tetragonal Ge₂La₄Sb in I4̄2d, tetragonal by DFT-r2SCAN -> average spin moment per La atom including induced moments 0.14 Bohr magnetons
Sc2AlSi2 in P4/mbm by DFT-r2SCAN -> mean Bader atomic volume of scandium 11.4 Å^3, mean Bader atomic volume of aluminum 13.5 Å^3, mean Bader atomic volume of silicon 25.2 Å^3